amorphous In-Ga-Zn-O (In:Ga:Zn = 2:3:1), O atom (neighbours Ga at 1.84 Å (which has 4 O), Ga at 1.86 Å (5 O), Zn at 1.92 Å (5 O)), pristine, quenched model 2 | r2SCAN ΔSCF (remark: not checked against measurements; a learned potential made the glass) | O 1s core-level binding energy shift relative to the O average in the defect-free film -0.09 eV
La$_2$O$_3$ (0001) facet (hexagonal phase, hydroxylated with OH, rearranged) with Cl in place of OH at an areal density of 10.0 nm⁻², removal of one surface atom as LaCl3(g), 1.20 nm² surface cell | HSE06//r2SCAN+rVV10 (remark: not checked against measurements; a rebuilt layer, which a real surface needn't reach; an upper bound) | removal energy at the easiest site found, with any ligands taken from the surface 4.04 eV
Ni$_5$P$_4$ (pentanickel tetraphosphide) (P6$_3$mc, No. 186) | rev-vdW-DF2 (remark: not checked against measurements) | ΔH$_f$(298 K) from Ni(s) and P(s, black), harmonic approximation -0.489 eV atom⁻¹
oxygen vacancy occupied by one hydrogen atom in amorphous InGaZnO$_4$ (quench rate 3 K/ps), one H–Zn bond (1.65 Å) and one H–Ga bond (1.65 Å), first O neighbour of H at 2.58 Å, defect in the -1 charge state | r2SCAN (remark: a learned potential made the glass; this method's wavenumbers just missed their lab check) | frequency of the highest harmonic H mode 1914 cm^-1 | Bader charge of H -0.46 e
clean (110) facet of W, reaction HfCl4 → HfCl3* + Cl* at a full inhibitor layer of ethanol (bound by EtOH → C2H5O* + ½ H2; 6.7 per nm²), 1.48 nm² supercell | optB88-vdW//r2SCAN+rVV10 (remark: not checked against measurements; a product has no bond to the surface, and might desorb; includes a rearrangement of the surface; the inhibitors move aside, over an unknown barrier) | ΔE, separated reactants → adsorbed products -1.23 eV
the gas-phase dissociative electron attachment e⁻ + MoOCl(OMe) → MoOCl⁻ + OCH3 | ωB97M-V//ωB97X-D3(BJ) (remark: not checked against measurements; a ground state's spin is unsure) | thermochemical reaction threshold ΔE(0 K) 2.53 eV
bare Ru(0001), RuO4 adsorbed on a full inhibitor layer of butanal (bound by butanal → C4H7O* + ½ H2; 3.8 per nm²), 1.57 nm² cell | transition-state theory on r2SCAN+rVV10 (remark: not checked against measurements; it binds more strongly between the inhibitors; the adsorbed precursor is ionized, so this holds only at about one per cell; with estimated vibrations) | Arrhenius desorption activation energy of the intact molecule at 250 °C 0.99 eV | log10 of the prefactor of molecular desorption in s⁻¹ at 250 °C 15.4 | log10(k$_{des}$/s⁻¹) for molecular desorption at 150 °C 3.6 | log10(k$_{des}$/s⁻¹) for molecular desorption at 250 °C 5.9 | log10(k$_{des}$/s⁻¹) for molecular desorption at 350 °C 7.4
the gas-phase dissociative ionization e⁻ + GaHEt2 → GaEt2 + H⁺ + 2 e⁻ | B2GP-PLYP-D3(BJ)//ωB97X-D3(BJ) (remark: not checked against measurements) | thermochemical reaction threshold ΔE(0 K) 16.90 eV
additional O atom in a-W$_2$N, in one cell, at the highest saddle of the easiest endless path, with nearby atoms W 1.92, W 1.94, W 2.19, W 2.23 Å away | r2SCAN (remark: a learned potential made the glass) | Bader charge on O -1.23 e | estimated partial volume per O atom 10.6 Å³ | maximum host-atom displacement d$_{max}$ (found for tungsten) 0.49 angstrom
amorphous In-Ga-Zn oxide (In:Ga:Zn = 1:1:2), In atom (neighbours O at 1.99, 2.10, 2.13, 2.14 and 2.16 Å; nearest metal Zn at 3.03 Å; 4.24 Å from the defect) at interstitial H (charge 0; as H on metal; nearest metals Zn at 1.7 Å, In at 2.2 Å, Zn at 2.4 Å, Zn at 2.6 Å and Zn at 3.2 Å) | HSE06 on r2SCAN geometries (remark: a learned potential made the glass; the structure isn't a minimum in HSE06; this form is never the stable one in HSE06) | s-orbital spin population in the atom's PAW sphere -0.001 electrons | p-orbital spin population in the atom's PAW sphere 0.001 electrons | on-site d spin population (PAW sphere) 0.001 electrons
a-InGaO (In:Ga = 3:1), O atom (bonded to 3 In; 3.70 Å from the defect) at interstitial H (charge -1; as H on metal; nearest metals In at 1.8 Å, In at 2.0 Å, Ga at 2.4 Å, In at 2.9 Å and In at 3.5 Å) | HSE06 on r2SCAN geometries (remark: such values missed their lab check; a learned potential made the glass; usually not the lowest form at this charge; includes a lasting rearrangement of the glass) | C_Q (e²qQ/h) of ¹⁷O 6.34 MHz
pristine (010) facet of Pnma NiSi (smallest lattice constant b), surface Ni atom (bonded to H and 4 Si, and to Si of the adsorbate; 0.1 Å above the adsorbate-free surface's top heavy atom) beside reacted trisilylamine (split into H7NSi3 (on Ni and Si), H (on Si) and H (on Ni)), surface coverage 0.89 nm⁻² | RPBE ΔSCF on r2SCAN+rVV10 geometries (remark: its lab check passed, but had no case like this; the thin slab distorts; the surface is metastable, as it has a lower form; other products may be lower) | Ni 2p3/2 core-level shift with respect to the substrate line -0.48 eV
gas-phase dissociative electron attachment e⁻ + BF3(NHMe2) → BF3⁻ + HNMe2 | CCSD(T)//ωB97X-D3(BJ) (remark: not checked against measurements) | thermochemical reaction threshold ΔE(0 K) 1.86 eV
HfO$_2$:Zr in the polar orthorhombic phase at 50% cation substitution, the dopants filling adjacent (100) cation planes in turn, stress-free Hf$_{16}$Zr$_{16}$O$_{64}$ supercell, uniform polarization switching through the Pbcm phase, oxygen passing through the cation planes | r2SCAN+rVV10 (remark: not checked against measurements) | switching barrier E$_b$ 148.1 meV per formula unit | ΔE(reversed − initial), same dopant site occupancy 0.0 meV per formula unit | switched charge density along c divided by two (P$_s$) 67.2 μC cm⁻²
SrTiO$_3$ (perovskite, 4 f.u. cell, 1 La in place of Sr, 1 Al in place of Ti), lowest arrangement found, (001) film clamped to the lattice of SrMoO3, space group P1, pseudocubic axes a ≤ b, single domain at 0 K and fixed strain | PBEsol (remark: the same calculation in r2SCAN+rVV10 missed its lab check; for one orientation of the dopants; the cell is polar, so this may be a frozen ferroelectric's response; omits the quantum motion that keeps real SrTiO3 non-polar) | average static permittivity ⟨ε$_s$⟩ 84.9 | static dielectric constant ε$_s$ normal to the film plane 52.6 | static dielectric constant ε$_0$ in the a direction 93.3 | static relative permittivity along the b axis 109 | static ε$_r$ along c 52.6
slab model of the tetragonal Hf$_{0.5}$Zr$_{0.5}$O$_2$ (001) surface (P42/nmc, free-standing, 2 cation layers), indexed on a 3.6 × 3.6 × 5.2 Å cell, Hf and Zr in alternate planes, in-plane lattice relaxed, with areas as cut, bare, held to its symmetry | r2SCAN+rVV10 (remark: not checked against measurements; keeps its phase only while its symmetry is held) | interlayer separation Δz between cation planes 1 and 2 (plane 1 at the surface, two-face average) 2.401 angstrom
bixbyite indium oxide (Ia-3, No. 206), F$_\text{O}$, +1 charge state, 1 × 10²⁰ defects per cm³, excluding phonon scattering by free carriers | HSE06 (partly with r2SCAN force constants) + T-matrix and Boltzmann transport (remark: the same calculation in r2SCAN missed its lab check on dopants that give free carriers; the defect's scattering is probably a little low; the change in the bonds probably reaches beyond the atoms calculated) | mean phonon relaxation rate due to defect scattering at 0.5 THz 0.0039 ns⁻¹ | mean phonon relaxation rate due to defect scattering at 1 THz 0.072 ns⁻¹ | mean phonon relaxation rate due to defect scattering at 1.5 THz 0.43 ns⁻¹ | mean phonon relaxation rate due to defect scattering at 2 THz 1.7 ns⁻¹ | mean phonon relaxation rate due to defect scattering at 3 THz 13 ns⁻¹ | mean phonon relaxation rate due to defect scattering at 4 THz 19 ns⁻¹
m-hafnium oxide, Ba$_\text{Hf}$-N$_\text{O}$, charge +3, at a 3-fold site of O, C1 symmetry, local vibrational mode: the highest of 2, mainly a stretch of O-N | r2SCAN (remark: its lab check passed, but had no case like this) | change in harmonic vibrational frequency on ¹⁵N labelling of the ¹⁴N atom of the defect -27.4 cm^-1 | harmonic wavenumber shift Δν for ¹⁸O-for-¹⁶O substitution at one oxygen atom 1.25 Å from the defect's nitrogen -26.9 cm^-1
aqueous Si-O scission with OH⁻ as the etching species (SiF$_3$-OSi(OSiH$_3$)$_3$ cluster for SiO$_2$), with 3 extra explicit water molecules and 1 M etchant, via an associative route other than the lowest route identified | LC-ωPBE-D3(BJ)/SMD//B3LYP-D4 (remark: this method missed its lab check; rough, as a constrained structure stands in for a saddle; the vibrations don't confirm a saddle) | Δ‡G at 25 °C (greatest increase from the reactants or any preceding local minimum) 67.0 kJ/mol
ring-opening reaction of cyclo[C(CH$_2$CH$_3$)(O)CHCHCHCH]* to adsorbed CH$_3$CH$_2$C(O)CHCHCHCH over Ir(111) | rev-vdW-DF2 (remark: this method missed its lab check) | E$_{TS}$ − E$_{IS}$, with the adsorbed reactant as initial state 0.74 eV
one magnesium atom incorporated on the cobalt sublattice of CoAl at 0.2 Å below the Al/Co-terminated (110) face, Mg moves off-site on relaxation | r2SCAN+rVV10 on rescaled rev-vdW-DF2 geometries (remark: the same calculation in rev-vdW-DF2 missed its lab check on pure metals; the slab may have a lower magnetic state) | formation energy of substitutional Mg on the Co site, referenced to solid Mg and ferromagnetic solid Co -0.18 eV | segregation energy relative to the equivalent site 4.1 Å below the surface (negative if this site is favored) -2.72 eV
aqueous cleavage of the Si-H bond of Si(BH3⁻)(SiH3)(OH)-H (a cluster model of silicon with boron) by OH⁻, associative attack at 1 molar etchant, with 3 more water molecules included explicitly | DLPNO-CCSD(T)/CBS//B3LYP-D4 plus ωB97M-V/SMD solvation (remark: this method missed its lab check; continuum solvation is poor at so high a charge) | ΔG of the reactant complex vs. separated reactants (25 °C) 20.3 kJ/mol | Gibbs free energy of the first transition state (Si-O bond formation) relative to the separated reactants at 25 °C 74.8 kJ/mol | relative Gibbs energy of intermediate 1 (adduct, 25 °C, separated reactants = 0) 70.6 kJ/mol | free energy of the second transition state (Si–H bond breaking) relative to the isolated reactants at 25 °C 85.5 kJ/mol | Gibbs free energy change at 25 °C from the separated reactants to the second intermediate, with the bond broken and a new group bonded to the central atom 41.1 kJ/mol | free energy of the third activated complex (H transfer) relative to the sum of the individual reactant free energies at 25 °C 47.6 kJ/mol
amorphous Al2O3 with 7.2 OH per nm², surface Al atom (bonded to 5 O, and to N of the adsorbate; 2.0 Å below the adsorbate-free surface's top heavy atom) beside intact adsorbed aniline, coverage 0.90 per nm² | r2SCAN+rVV10 (remark: one small patch, and a learned potential made the glass; the surface is metastable, as it has a lower form) | distance from Al to its nearest bonded O neighbour 1.82 angstrom | max. Al-O bond distance 2.08 angstrom | interatomic distance of the Al-N bond (substrate to adsorbate) 2.11 angstrom
regular Hf-O bond near the a-HfO$_2$/a-InGaZn$_4$O$_7$ interface, 1.7 Å into the amorphous HfO2 from interface 2, total charge 0, reaction: among the atoms of Hf-O + HF, a step that breaks In-F, Zn-F, Hf-O, Hf-O and O-H and forms Zn-O, O-H, Hf-F and Hf-F | HSE06 (remark: one path at one site in one model; a more direct path may be much lower; not checked against measurements) | TS energy referenced to the separated reactants, neutral site and gas-phase HF 1.76 eV
Zr$_2$Ni$_3$Si$_4$ (Cmce, No. 64), geometry optimized at the r²SCAN level, axis convention a < c < b | PBEsol + Boltzmann transport with a constant mean free path (remark: the same calculation in r2SCAN missed its lab check; so anisotropic that a polycrystal's value can lie far from the mean) | effective carrier density derived from the magnitude of the averaged Hall coefficient at 295 K 2.28 ×10²² cm⁻³ | μ$_H$/λ at 295 K (mean free path λ in nm) 1.33 cm2/V·s
amorphous In-Ga-Zn-O (In:Ga:Zn = 3:2:1), O atom (bonded to 2 In, 1 Ga and 1 Zn; 3.90 Å from the defect) at interstitial H (charge -1; as a hydroxyl; nearest metals Zn at 2.3 Å, Ga at 2.5 Å, In at 2.7 Å, In at 2.7 Å and In at 2.7 Å) | LAK on r2SCAN geometries (remark: such values missed their lab check; a learned potential made the glass; it may ionize in a larger cell; metals trap two of the electrons, and in HSE06 such forms are almost never as stable as charge +1; includes a lasting rearrangement of the glass; the sign means little, as η is near 1) | C_Q (e²qQ/h) of ¹⁷O -1.14 MHz
the gas-phase ligand exchange Mo(CH2CHCH2)Cp(CO)2 + AlH3 → MoHCp(CO)2 + AlH2(CH2CHCH2) | transition-state theory with Eckart tunneling on r2SCAN-D4//ωB97X-D3(BJ) (remark: not checked against measurements; one step's saddle wasn't found in DFT; the pair may be trapped as a complex) | log10(k$_∞$/cm³ molecule⁻¹ s⁻¹) at 100 °C -23.2 | log10(k$_∞$/cm³ molecule⁻¹ s⁻¹) at 200 °C -19.9 | log10(k$_∞$/cm³ molecule⁻¹ s⁻¹) at 300 °C -18.3 | log10(k$_∞$/cm³ molecule⁻¹ s⁻¹) at 400 °C -17.5
an isolated pair of neutral Sr and Te atoms, lowest electronic state found, classical scattering by the repulsive part of the potential, Sr striking Te at rest, by laboratory energy | scalar-relativistic r2SCAN (remark: not checked against measurements) | nuclear contribution to the stopping cross section at 169 eV 466 eV Å² | nuclear contribution to the stopping cross section at 506 eV 846 eV Å² | nuclear contribution to the stopping cross section at 1687 eV 1530 eV Å² | nuclear contribution to the stopping cross section at 5060 eV 2410 eV Å²
Al (Fm-3m), randomly placed interstitial B atoms, 2.9 per 100 lattice sites | PBEsol | root-mean-square displacement of atoms from their ideal lattice positions 0.07 angstrom | largest principal strain against the perfect crystal at equal volume (in any cell, uncertain by up to 2 points) 0.2 % | mean number of aluminum neighbours around an interstitial 6
SiGe oxide etching by acid hydrolysis with H$_3$O⁺(aq) (cluster SiF$_3$-OGe(OH)$_3$, Si-O bond broken), associative attack at 1 molar etchant, with 3 more water molecules included explicitly | LC-ωPBE-D3(BJ)/SMD//B3LYP-D4 (remark: this method missed its lab check; probably too high, as the hydronium must stay beside the bond) | ΔG of the reactant complex vs. separated reactants (25 °C) 37.4 kJ/mol | Gibbs free energy of the first transition state (Si-O bond formation) relative to the separated reactants at 25 °C 56.8 kJ/mol | relative Gibbs energy of intermediate 1 (adduct, 25 °C, separated reactants = 0) 41.1 kJ/mol | free energy of the hydrogen-transfer transition state TS2 with respect to the isolated reactants at 25 °C 53.3 kJ/mol | second-intermediate free energy referenced to the free reactants (adduct, 25 °C) 53.5 kJ/mol | Gibbs free energy of the third intermediate (adduct) relative to the separated reactants at 25 °C 49.2 kJ/mol
Al$_7$BN$_8$ (Cm, No. 8), As$_\text{i}$, atomically ordered alloy | G₀W₀@r2SCAN + r2SCAN relaxation energies (remark: a lower state may be missing; the host's gap may be too narrow; not converged with the cell's size; not checked against measurements) | trap level E$_t$ − E$_v$ (+2/+1) 2.70 eV | trap level E$_t$ − E$_v$ (+1/0) 3.37 eV | trap level E$_t$ − E$_v$ (0/-1) 3.47 eV | trap level E$_t$ − E$_v$ (-1/-2) 4.79 eV
CdS (cadmium sulfide) (P6$_3$mc, No. 186), intrinsic I$_1$ fault on the (0001) plane, repeat distance 51 Å | HSE06 on r2SCAN geometries | calculated band-gap shrinkage 0.009 eV | VBM shift relative to the perfect crystal 0.002 eV | CBM shift relative to the perfect crystal -0.007 eV | calculated bandgap of the fault-free crystal 2.194 eV